## triclinic MnCr<sub>3</sub>P<sub>6</sub>O<sub>24</sub> (P1)
r2SCAN+U results
elastic modulus c<sub>44</sub>: 50.0 GPa
elastic modulus c<sub>55</sub>: 48.3 GPa
elastic modulus c<sub>66</sub>: 64.9 GPa
elastic modulus c<sub>14</sub>: -1.9 GPa
elastic modulus c<sub>15</sub>: 4.2 GPa
elastic modulus c<sub>16</sub>: -1.4 GPa